DFT results

PBEsol gives neutral Li in an interstitial position in CuAu-ordered InGaSb2 (32-atom cell) a maximum host-atom displacement of 0.066 angstrom.
LDA predicts that a neutral native N interstitial in WC-type NbN (space group P-6m2) (36-atom cell) has a maximum host-atom displacement of 0.676 angstrom.
PBE predicts that a neutral N vacancy (next to 1 Si) in trigonal ZnSiN2 (space group P3m1) (36-atom cell) has a maximum host-atom displacement of 0.267 angstrom.
PBEsol gives neutral H in an interstitial position in monoclinic HfTiN2 (space group P2/m) (24-atom cell) a maximum host-atom displacement of 0.127 angstrom.
PBEsol predicts that a neutral native O interstitial in tetragonal ZrO2 (space group P4_2/nmc) (48-atom cell) has a maximum host-atom displacement of 0.918 angstrom.
PBEsol predicts that neutral Li in an interstitial position in rhombohedral MnO (space group R-3m) (28-atom cell) has a maximum host-atom displacement of 0.491 angstrom.
PBEsol gives neutral N in an interstitial position in tetragonal Cu2As (space group P4/nmm) (24-atom cell) a maximum host-atom displacement of 0.484 angstrom.
PBE gives a neutral Si interstitial in GeSi7 (space group Amm2) (32-atom cell) a maximum host-atom displacement of 0.144 angstrom.